Calculated properties

transition-state theory on ωB97M(2)//PBE0-D3(BJ) predicts that the gas-phase reaction NiCl2 + SiH4 → NiHCl + SiH3Cl (remark: not checked against measurements; the saddle lies below the separated products; the program warned about an electronic state; oxidative addition wasn't searched) has a common logarithm of the pseudo-unimolecular rate constant in s⁻¹ at 200 °C with the co-reactant at 100 Pa of -1.8, a common logarithm of the pseudo-unimolecular rate constant in s⁻¹ at 300 °C with the co-reactant at 100 Pa of -0.7 and a common logarithm of the pseudo-unimolecular rate constant in s⁻¹ at 400 °C with the co-reactant at 100 Pa of 0.1. transition-state theory on r²SCAN-D4//PBE0-D3(BJ) gives the gas-phase reaction MoCpH(CO)3 + NH3 → MoH(NH2)(CO)3 + CpH (remark: not checked against measurements; the saddle lies below the separated products; the barrier from the reactants' complex may be much higher) a common logarithm of the pseudo-unimolecular rate constant in s⁻¹ at 200 °C with the co-reactant at 100 Pa of -17.0, a common logarithm of the pseudo-unimolecular rate constant in s⁻¹ at 300 °C with the co-reactant at 100 Pa of -13.7 and a common logarithm of the pseudo-unimolecular rate constant in s⁻¹ at 400 °C with the co-reactant at 100 Pa of -11.3. transition-state theory on ωB97M-V//PBE0-D3(BJ) gives the gas-phase reaction Ag(Me-amd) + H2O → Ag(OH) + HMe-amd (Me-amd: N,N'-dimethylacetamidinato) (remark: not checked against measurements; the saddle lies below the separated products; the reactants first form a complex; the barrier from the reactants' complex may be much higher) a common logarithm of the pseudo-unimolecular rate constant in s⁻¹ at 200 °C with the co-reactant at 100 Pa of 2.3, a common logarithm of the pseudo-unimolecular rate constant in s⁻¹ at 300 °C with the co-reactant at 100 Pa of 3.2 and a common logarithm of the pseudo-unimolecular rate constant in s⁻¹ at 400 °C with the co-reactant at 100 Pa of 3.9. transition-state theory on CCSD(T)//PBE0-D3(BJ) gives the gas-phase reaction RhI3 + NH3 → RhI2(NH2) + HI (remark: not checked against measurements; the saddle lies below the separated products; a ground state's spin is unsure; the barrier from the reactants' complex may be much higher) a common logarithm of the pseudo-unimolecular rate constant in s⁻¹ at 200 °C with the co-reactant at 100 Pa of -3.6, a common logarithm of the pseudo-unimolecular rate constant in s⁻¹ at 300 °C with the co-reactant at 100 Pa of -2.4 and a common logarithm of the pseudo-unimolecular rate constant in s⁻¹ at 400 °C with the co-reactant at 100 Pa of -1.5. transition-state theory on PBE0-D3(BJ) predicts that the gas-phase reaction Mg(iPr-amd)2 + NH3 → Mg(NH2)(iPr-amd) + HiPr-amd (iPr-amd: N,N'-diisopropylacetamidinato) (remark: not checked against measurements; the saddle lies below the separated products; the reactants first form a complex; the barrier from the reactants' complex may be much higher) has a common logarithm of the pseudo-unimolecular rate constant in s⁻¹ at 200 °C with the co-reactant at 100 Pa of -3.0, a common logarithm of the pseudo-unimolecular rate constant in s⁻¹ at 300 °C with the co-reactant at 100 Pa of -0.6 and a common logarithm of the pseudo-unimolecular rate constant in s⁻¹ at 400 °C with the co-reactant at 100 Pa of 1.1. transition-state theory on PBE0-D3(BJ) gives the gas-phase reaction Mo(OtBu)6 + NH3 → Mo(NH2)(OtBu)5 + tBuOH (remark: not checked against measurements; the barrier from the reactants' complex may be much higher) a common logarithm of the pseudo-unimolecular rate constant in s⁻¹ at 200 °C with the co-reactant at 100 Pa of -20.9, a common logarithm of the pseudo-unimolecular rate constant in s⁻¹ at 300 °C with the co-reactant at 100 Pa of -17.1 and a common logarithm of the pseudo-unimolecular rate constant in s⁻¹ at 400 °C with the co-reactant at 100 Pa of -14.4. transition-state theory on ωB97M-V//PBE0-D3(BJ) predicts that the gas-phase reaction RuCp(allyl)(CO) + H2 → RuCpH(CO) + propene (remark: not checked against measurements; oxidative addition wasn't searched) has a common logarithm of the pseudo-unimolecular rate constant in s⁻¹ at 200 °C with the co-reactant at 100 Pa of -16.5, a common logarithm of the pseudo-unimolecular rate constant in s⁻¹ at 300 °C with the co-reactant at 100 Pa of -12.8 and a common logarithm of the pseudo-unimolecular rate constant in s⁻¹ at 400 °C with the co-reactant at 100 Pa of -10.2. transition-state theory on ωB97M-V//PBE0-D3(BJ) gives the gas-phase reaction Sb(OiPr)3 + H2O → Sb(OH)(OiPr)2 + iPrOH (remark: not checked against measurements; the barrier from the reactants' complex may be much higher) a common logarithm of the pseudo-unimolecular rate constant in s⁻¹ at 200 °C with the co-reactant at 100 Pa of -2.3, a common logarithm of the pseudo-unimolecular rate constant in s⁻¹ at 300 °C with the co-reactant at 100 Pa of -1.5 and a common logarithm of the pseudo-unimolecular rate constant in s⁻¹ at 400 °C with the co-reactant at 100 Pa of -1.0. transition-state theory on r²SCAN-D4//PBE0-D3(BJ) predicts that the gas-phase reaction Pt(MeCp)Me3 + NH3 → Pt(MeCp)Me2(NH2) + CH4 (remark: not checked against measurements; the barrier from the reactants' complex may be much higher) has a common logarithm of the pseudo-unimolecular rate constant in s⁻¹ at 200 °C with the co-reactant at 100 Pa of -16.6, a common logarithm of the pseudo-unimolecular rate constant in s⁻¹ at 300 °C with the co-reactant at 100 Pa of -13.3 and a common logarithm of the pseudo-unimolecular rate constant in s⁻¹ at 400 °C with the co-reactant at 100 Pa of -10.9. transition-state theory on ωB97M-V//PBE0-D3(BJ) predicts that the gas-phase reaction Hf(NEtMe)4 + HF → HfF(NEtMe)3 + HNEtMe (remark: not checked against measurements; the reactants first form a complex; a lower saddle may have been missed; the barrier from the reactants' complex may be much higher; at the collision or kT/h limit) has a common logarithm of the pseudo-unimolecular rate constant in s⁻¹ at 200 °C with the co-reactant at 100 Pa of 6.9. transition-state theory on CCSD(T)//ωB97M-V gives the gas-phase reaction CoCl2(tmeda) + H2 → CoHCl(tmeda) + HCl (tmeda: tetramethylethylenediamine) (remark: not checked against measurements; the saddle lies below the separated products; oxidative addition wasn't searched) a common logarithm of the pseudo-unimolecular rate constant in s⁻¹ at 200 °C with the co-reactant at 100 Pa of -9.7, a common logarithm of the pseudo-unimolecular rate constant in s⁻¹ at 300 °C with the co-reactant at 100 Pa of -7.2 and a common logarithm of the pseudo-unimolecular rate constant in s⁻¹ at 400 °C with the co-reactant at 100 Pa of -5.5. transition-state theory on ωB97M-V//PBE0-D3(BJ) gives the gas-phase reaction Sn(tBu)(NMe2)3 + H2O → Sn(tBu)(NMe2)2(OH) + HNMe2 (remark: not checked against measurements; the reactants first form a complex; the barrier from the reactants' complex may be much higher) a common logarithm of the pseudo-unimolecular rate constant in s⁻¹ at 200 °C with the co-reactant at 100 Pa of 2.0, a common logarithm of the pseudo-unimolecular rate constant in s⁻¹ at 300 °C with the co-reactant at 100 Pa of 2.0 and a common logarithm of the pseudo-unimolecular rate constant in s⁻¹ at 400 °C with the co-reactant at 100 Pa of 2.0. transition-state theory on ωB97M-V//PBE0-D3(BJ) gives the gas-phase reaction NbF5 + H2O → NbF4(OH) + HF (remark: not checked against measurements; the saddle lies below the separated products; the barrier from the reactants' complex may be much higher) a common logarithm of the pseudo-unimolecular rate constant in s⁻¹ at 200 °C with the co-reactant at 100 Pa of 1.5, a common logarithm of the pseudo-unimolecular rate constant in s⁻¹ at 300 °C with the co-reactant at 100 Pa of 1.7 and a common logarithm of the pseudo-unimolecular rate constant in s⁻¹ at 400 °C with the co-reactant at 100 Pa of 1.9. transition-state theory on ωB97M(2)//PBE0-D3(BJ) predicts that the gas-phase reaction Si(OMe)4 + H2O → Si(OH)(OMe)3 + MeOH (remark: not checked against measurements; the barrier from the reactants' complex may be much higher) has a common logarithm of the pseudo-unimolecular rate constant in s⁻¹ at 200 °C with the co-reactant at 100 Pa of -8.7, a common logarithm of the pseudo-unimolecular rate constant in s⁻¹ at 300 °C with the co-reactant at 100 Pa of -6.8 and a common logarithm of the pseudo-unimolecular rate constant in s⁻¹ at 400 °C with the co-reactant at 100 Pa of -5.4. transition-state theory on ωB97M-V//PBE0-D3(BJ) predicts that the gas-phase reaction Te(tBu)2 + H2O → Te(tBu)(OH) + isobutane (remark: not checked against measurements; the barrier from the reactants' complex may be much higher) has a common logarithm of the pseudo-unimolecular rate constant in s⁻¹ at 200 °C with the co-reactant at 100 Pa of -23.5, a common logarithm of the pseudo-unimolecular rate constant in s⁻¹ at 300 °C with the co-reactant at 100 Pa of -18.9 and a common logarithm of the pseudo-unimolecular rate constant in s⁻¹ at 400 °C with the co-reactant at 100 Pa of -15.6. transition-state theory on ωB97M(2)//PBE0-D3(BJ) predicts that the gas-phase reaction SiHCl3 + H2O → SiHCl2(OH) + HCl (remark: not checked against measurements; the barrier from the reactants' complex may be much higher) has a common logarithm of the pseudo-unimolecular rate constant in s⁻¹ at 200 °C with the co-reactant at 100 Pa of -6.1, a common logarithm of the pseudo-unimolecular rate constant in s⁻¹ at 300 °C with the co-reactant at 100 Pa of -4.6 and a common logarithm of the pseudo-unimolecular rate constant in s⁻¹ at 400 °C with the co-reactant at 100 Pa of -3.5. transition-state theory on ωB97M-V//PBE0-D3(BJ) gives the gas-phase reaction Mo(OEt)6 + NH3 → Mo(NH2)(OEt)5 + EtOH (remark: not checked against measurements; the barrier from the reactants' complex may be much higher) a common logarithm of the pseudo-unimolecular rate constant in s⁻¹ at 200 °C with the co-reactant at 100 Pa of -9.4, a common logarithm of the pseudo-unimolecular rate constant in s⁻¹ at 300 °C with the co-reactant at 100 Pa of -7.4 and a common logarithm of the pseudo-unimolecular rate constant in s⁻¹ at 400 °C with the co-reactant at 100 Pa of -6.1. transition-state theory on CCSD(T)//PBE0-D3(BJ) predicts that the gas-phase reaction NbMe5 + NH3 → NbMe4(NH2) + CH4 (remark: not checked against measurements; the barrier from the reactants' complex may be much higher) has a common logarithm of the pseudo-unimolecular rate constant in s⁻¹ at 200 °C with the co-reactant at 100 Pa of -3.3, a common logarithm of the pseudo-unimolecular rate constant in s⁻¹ at 300 °C with the co-reactant at 100 Pa of -2.4 and a common logarithm of the pseudo-unimolecular rate constant in s⁻¹ at 400 °C with the co-reactant at 100 Pa of -1.7. transition-state theory on ωB97M(2)//PBE0-D3(BJ) gives the gas-phase reaction TaEt5 + H2O → TaEt4(OH) + C2H6 (remark: not checked against measurements; the barrier from the reactants' complex may be much higher) a common logarithm of the pseudo-unimolecular rate constant in s⁻¹ at 200 °C with the co-reactant at 100 Pa of 0.0, a common logarithm of the pseudo-unimolecular rate constant in s⁻¹ at 300 °C with the co-reactant at 100 Pa of 0.4 and a common logarithm of the pseudo-unimolecular rate constant in s⁻¹ at 400 °C with the co-reactant at 100 Pa of 0.7. transition-state theory on CCSD(T)//PBE0-D3(BJ) predicts that the gas-phase reaction SiH3Me + H2O → SiH2Me(OH) + H2 (remark: not checked against measurements; the barrier from the reactants' complex may be much higher) has a common logarithm of the pseudo-unimolecular rate constant in s⁻¹ at 200 °C with the co-reactant at 100 Pa of -14.6, a common logarithm of the pseudo-unimolecular rate constant in s⁻¹ at 300 °C with the co-reactant at 100 Pa of -11.5 and a common logarithm of the pseudo-unimolecular rate constant in s⁻¹ at 400 °C with the co-reactant at 100 Pa of -9.3. transition-state theory on PBE0-D3(BJ) predicts that the gas-phase reaction SbI3 + HF → SbFI2 + HI (remark: not checked against measurements; the barrier from the reactants' complex may be much higher) has a common logarithm of the pseudo-unimolecular rate constant in s⁻¹ at 200 °C with the co-reactant at 100 Pa of -4.1, a common logarithm of the pseudo-unimolecular rate constant in s⁻¹ at 300 °C with the co-reactant at 100 Pa of -2.8 and a common logarithm of the pseudo-unimolecular rate constant in s⁻¹ at 400 °C with the co-reactant at 100 Pa of -1.9. transition-state theory on ωB97M(2)//PBE0-D3(BJ) predicts that the gas-phase reaction Sn(NEt2)4 + H2S → Sn(NEt2)3(SH) + HNEt2 (remark: not checked against measurements; the reactants first form a complex; the barrier from the reactants' complex may be much higher) has a common logarithm of the pseudo-unimolecular rate constant in s⁻¹ at 200 °C with the co-reactant at 100 Pa of 1.6, a common logarithm of the pseudo-unimolecular rate constant in s⁻¹ at 300 °C with the co-reactant at 100 Pa of 1.7 and a common logarithm of the pseudo-unimolecular rate constant in s⁻¹ at 400 °C with the co-reactant at 100 Pa of 1.8. transition-state theory on r²SCAN-D4//ωB97M-V predicts that the gas-phase reaction Ga(OtBu)3 + HF → GaF(OtBu)2 + tBuOH (remark: not checked against measurements; the saddle lies below the separated products; the reactants first form a complex; the barrier from the reactants' complex may be much higher; at the collision or kT/h limit) has a common logarithm of the pseudo-unimolecular rate constant in s⁻¹ at 400 °C with the co-reactant at 100 Pa of 6.9. transition-state theory on ωB97M(2)//PBE0-D3(BJ) gives the gas-phase reaction NiF2 + H2 → NiHF + HF (remark: not checked against measurements; the saddle lies below the separated products; oxidative addition wasn't searched) a common logarithm of the pseudo-unimolecular rate constant in s⁻¹ at 200 °C with the co-reactant at 100 Pa of -3.8, a common logarithm of the pseudo-unimolecular rate constant in s⁻¹ at 300 °C with the co-reactant at 100 Pa of -2.2 and a common logarithm of the pseudo-unimolecular rate constant in s⁻¹ at 400 °C with the co-reactant at 100 Pa of -1.2. transition-state theory on ωB97M-V//PBE0-D3(BJ) predicts that the gas-phase reaction AlF3 + H2O → AlF2(OH) + HF (remark: not checked against measurements; the saddle lies below the separated products; the barrier from the reactants' complex may be much higher) has a common logarithm of the pseudo-unimolecular rate constant in s⁻¹ at 200 °C with the co-reactant at 100 Pa of 2.0, a common logarithm of the pseudo-unimolecular rate constant in s⁻¹ at 300 °C with the co-reactant at 100 Pa of 2.3 and a common logarithm of the pseudo-unimolecular rate constant in s⁻¹ at 400 °C with the co-reactant at 100 Pa of 2.6. transition-state theory on ωB97M(2)//PBE0-D3(BJ) gives the gas-phase reaction SiMe3(NC4H8) + HF → SiMe3F + pyrrolidine (NC4H8: pyrrolidino) (remark: not checked against measurements; the barrier from the reactants' complex may be much higher) a common logarithm of the pseudo-unimolecular rate constant in s⁻¹ at 200 °C with the co-reactant at 100 Pa of 0.8, a common logarithm of the pseudo-unimolecular rate constant in s⁻¹ at 300 °C with the co-reactant at 100 Pa of 1.0 and a common logarithm of the pseudo-unimolecular rate constant in s⁻¹ at 400 °C with the co-reactant at 100 Pa of 1.2. transition-state theory on CCSD(T)//PBE0-D3(BJ) predicts that the gas-phase reaction InEt2(hmds) + HF → InEtF(hmds) + C2H6 (hmds: bis(trimethylsilyl)amido) (remark: not checked against measurements; the barrier from the reactants' complex may be much higher) has a common logarithm of the pseudo-unimolecular rate constant in s⁻¹ at 200 °C with the co-reactant at 100 Pa of -0.6, a common logarithm of the pseudo-unimolecular rate constant in s⁻¹ at 300 °C with the co-reactant at 100 Pa of -0.1 and a common logarithm of the pseudo-unimolecular rate constant in s⁻¹ at 400 °C with the co-reactant at 100 Pa of 0.3. transition-state theory on ωB97M-V//PBE0-D3(BJ) predicts that the gas-phase reaction TaBr5 + H2 → TaHBr4 + HBr (remark: not checked against measurements) has a common logarithm of the pseudo-unimolecular rate constant in s⁻¹ at 200 °C with the co-reactant at 100 Pa of -7.8, a common logarithm of the pseudo-unimolecular rate constant in s⁻¹ at 300 °C with the co-reactant at 100 Pa of -5.8 and a common logarithm of the pseudo-unimolecular rate constant in s⁻¹ at 400 °C with the co-reactant at 100 Pa of -4.3. transition-state theory on r²SCAN-D4//PBE0-D3(BJ) gives the gas-phase reaction InBr3 + H2S → InBr2(SH) + HBr (remark: not checked against measurements; the saddle lies below the separated products; the barrier from the reactants' complex may be much higher) a common logarithm of the pseudo-unimolecular rate constant in s⁻¹ at 200 °C with the co-reactant at 100 Pa of 2.2, a common logarithm of the pseudo-unimolecular rate constant in s⁻¹ at 300 °C with the co-reactant at 100 Pa of 2.3 and a common logarithm of the pseudo-unimolecular rate constant in s⁻¹ at 400 °C with the co-reactant at 100 Pa of 2.4. transition-state theory on ωB97M(2)//PBE0-D3(BJ) gives the gas-phase reaction AuMe3(PMe3) + NH3 → AuMe2(NH2)(PMe3) + CH4 (remark: not checked against measurements; the barrier from the reactants' complex may be much higher) a common logarithm of the pseudo-unimolecular rate constant in s⁻¹ at 200 °C with the co-reactant at 100 Pa of -16.8, a common logarithm of the pseudo-unimolecular rate constant in s⁻¹ at 300 °C with the co-reactant at 100 Pa of -13.3 and a common logarithm of the pseudo-unimolecular rate constant in s⁻¹ at 400 °C with the co-reactant at 100 Pa of -10.9. transition-state theory on ωB97M(2)//PBE0-D3(BJ) predicts that the gas-phase reaction Ga(tBu)3 + NH3 → Ga(tBu)2(NH2) + isobutane (remark: not checked against measurements; the barrier from the reactants' complex may be much higher) has a common logarithm of the pseudo-unimolecular rate constant in s⁻¹ at 200 °C with the co-reactant at 100 Pa of -5.2, a common logarithm of the pseudo-unimolecular rate constant in s⁻¹ at 300 °C with the co-reactant at 100 Pa of -3.9 and a common logarithm of the pseudo-unimolecular rate constant in s⁻¹ at 400 °C with the co-reactant at 100 Pa of -2.9. transition-state theory on PBE0-D3(BJ) predicts that the gas-phase reaction SiH2Br2 + HF → SiH2FBr + HBr (remark: not checked against measurements; the barrier from the reactants' complex may be much higher) has a common logarithm of the pseudo-unimolecular rate constant in s⁻¹ at 200 °C with the co-reactant at 100 Pa of -7.4, a common logarithm of the pseudo-unimolecular rate constant in s⁻¹ at 300 °C with the co-reactant at 100 Pa of -5.5 and a common logarithm of the pseudo-unimolecular rate constant in s⁻¹ at 400 °C with the co-reactant at 100 Pa of -4.2.